DFT results

ordered LiGa0.5Al0.5O2 (C2/m, #12) was studied in PET-OMat-S (machine-learned potential), where its bulk modulus B_0 equals 136 GPa.
Zn7SSe6 (Imm2, #44) was studied in Stillinger-Weber (force field), where its shear modulus (VRH average) equals 29.37 GPa, its E_Hill equals 77.13 GPa, its isotropic Poisson ratio (VRH) equals 0.313, its longitudinal sound velocity v_l (polycrystalline) equals 4.598 km s⁻¹, its v_t (polycrystal) equals 2.398 km s⁻¹ and its elastic Debye temperature θ_D equals 283.5 K.
Within PET-OMAD-S (machine-learned potential), Co3NiSi8 (Cmmm, #65) (+1% biaxial strain in the (010) plane) is found to have a volume per atom of 12.7 Å³/atom.
ordered Ta0.5Nb0.5Ru3 (P4/mmm, #123) was studied in PBE, where its density of states within about 0.2 eV of the Fermi energy equals 1.161 states/eV per atom.
Within PET-OMat-S (machine-learned potential), Fe9Ga2Ge (I4/mmm, #139) is found to have a shear modulus (VRH average) of 44.97 GPa, an E_Hill of 119.1 GPa, a c11 of 237.1 GPa, a c12 of -6.39 GPa, a c13 of 109.0 GPa and a c33 of 121.9 GPa.
AlBAs2 (R3m, #160) was studied in AM05, where its theoretical band gap E_g equals 0.39 eV.
Within PBE, ordered Zn0.5Cd0.5Sn2O3 (Cm, #8) is found to have an a of 9.934 angstrom, a unit-cell parameter b of 5.517 angstrom, a lattice parameter c of 8.630 angstrom, a density of 5.712 g/cc, a ⟨d_NN⟩ of 2.165 angstrom and a lattice angle β of the conventional cell of 113.0 degrees.
ordered KTa0.5Nb0.5O3 (P4mm, #99) (-1% biaxial strain in the (001) plane) was studied in HSE06@PBE, where its theoretical minimum direct band gap equals 4.377 eV.
Ge4Si3C (Pm, #6) was studied in LDA, where its formation energy equals 0.30 eV atom⁻¹.
Within RPBE, Hf2Ta3C5 (R-3m, #166) is found to have a density of states within about 0.2 eV of the Fermi energy of 0.257 states/eV per atom.
Mg3CdO4 (Pm-3m) (-1.5% biaxial strain in the (111) plane, other dimensions held) was studied in AM05, where its m_e* equals 0.27 mₑ.
Within PBEsol, Hf2Ti3TaN6 (Cm) is found to have a density of 10.33 g/cc, a ⟨d_NN⟩ of 2.132 angstrom, an a of 13.42 angstrom, a unit-cell parameter b of 3.071 angstrom, a lattice parameter c of 6.142 angstrom and a lattice angle β of the conventional cell of 103.5 degrees.